Computed values

Al2SiO5 in non-crystalline form, reaction Al-O + HBr → Al-Br + H-O of one molecule with one Al-O bond, at one 1.92 Å bond picked for a low transition state and for a low product, with the attacked Al bonded to 5 O, and the leaving O to 3 Al at angles of 124° and 127° to the bond, in the product by r2SCAN+rVV10 (remark: a learned potential made the glass; other bonds change too) → atoms-in-molecules (AIM) charge on the Al undergoing attack 2.48 e, leaving O Bader charge -1.52 e, atoms-in-molecules (AIM) net charge of the molecule's bromine -0.72 e, QTAIM charge of the transferred H atom 0.61 e
MgAl2O4 in non-crystalline form, reaction Al-O + HF → Al-F + H-O of one molecule with one Al-O bond, pristine network, typical Al–O bond of 1.74 Å (attacked Al: 4 O, leaving O: 2 Al, 1 Mg at 94° and 122° to the bond) by r2SCAN+rVV10 (remark: a learned potential made the glass) → atoms-in-molecules (AIM) charge on the Al undergoing attack 2.48 e, leaving O Bader charge -1.65 e
AlN in non-crystalline form, reaction Al-N + CH3OH → Al-OCH3 + H-N of one molecule with one Al-N bond, pristine state, typical 1.89 Å bond, attacked Al [4 N], leaving N [4 Al, 100°, 121° and 122° to the bond] by r2SCAN+rVV10 (remark: a learned potential made the glass) → atoms-in-molecules (AIM) charge on the Al undergoing attack 2.42 e, leaving N Bader charge -2.39 e
LaAlO3 in non-crystalline form, reaction Al-O + NH3 → Al-NH2 + H-O of one molecule with one Al-O bond, representative Al–O bond of 1.76 Å, attacked Al 4-coordinated by O, leaving O bonded to 2 Al and 1 La at 120° and 134° to the bond, reactant complex with the molecule alongside by r2SCAN+rVV10 (remark: a learned potential made the glass; other bonds change too) → atoms-in-molecules (AIM) charge on the Al undergoing attack 2.48 e, leaving O Bader charge -1.60 e, atoms-in-molecules (AIM) net charge of the molecule's nitrogen -1.47 e, QTAIM charge of the transferred H atom 0.43 e